trigonal ordered AlAs₀.₅P₀.₅ in No. 156 was studied in PET-OMat-S (machine-learned potential), where its volume equals 22.2 Å^3/atom.

Within rev-vdW-DF2, monoclinic ordered SnCdS₀.₅Se₁.₅ in No. 6 (at 2 GPa) is found to have a volume of 23.9 Å^3/atom.

Within PBEsol, MgCaO2 in Pmn21 is found to have a shear modulus (VRH average) of 38.35 GPa and an E_Hill of 102.2 GPa.

PtFe2 in P-3m1 was studied in LAK, where its density of states within about 0.2 eV of the Fermi energy equals 0.845 states/eV per atom, its average v_F equals 3.455 10⁵ m/s, its spin polarisation of the electronic states near the Fermi level equals -66.61 % and its largest local magnetic moment (spin contribution) equals 3.094 μB.